DFT results

crystal; symmetry; case; theory; remark; result
CCCCC* formation from the C5* ring on Ru(101̄5); -; ring-C5: a ring of bare carbon atoms; harmonic transition-state theory on r2SCAN+rVV10//rev-vdW-DF2; the same calculation in rev-vdW-DF2 missed its lab check on barriers; "log10 of the forward rate coefficient in s⁻¹ at 200 °C 11.9; log10 of the forward rate coefficient in s⁻¹ at 300 °C 12.2; log10 of the forward rate coefficient in s⁻¹ at 400 °C 12.4; log10 of the reverse rate constant in s⁻¹ at 300 °C -6.6"
alpha-quartz SiO2; P3221; C on Si's site next to N on O's site, charge 0, C1 symmetry; RPBE at r2SCAN's lattice; -; "average distance between the defect C atom and 3 neighboring O atoms 1.417 Å; nitrogen–carbon bond distance in the defect center 1.427 Å"
gas-phase dissociation ReO2Me → ReO2 + CH3; -; -; r2SCAN-D4//ωB97X-D3(BJ); not checked against measurements; BDE at 0 K 3.28 eV
amorphous Si3N4 with 4.3 NH2 and 4.3 NH per nm²; -; "reaction Ru(tmm)(CO)3 → Ru(tmm)(CO)2* + CO (Ru(tmm)(CO)3 = tricarbonyl(trimethylenemethane)ruthenium) at a full inhibitor layer of acetylacetone (enol) (bound by Hacac + NH2* → C5H7O2* + NH3; 3.4 per nm²), 1.16 nm² cell"; rev-vdW-DF2//r2SCAN+rVV10; "not checked against measurements; from a constrained structure, not a true saddle; its edge-sharing tetrahedra may be unusually reactive; one patch of a glass that a learned potential made; the slab has a lower form"; "transition-state energy relative to the separated reactants 6.03 eV; energy barrier with respect to the adsorbed state 6.45 eV; increase in TS energy caused by the inhibitor, relative to the uninhibited surface, each at its best site 5.04 eV"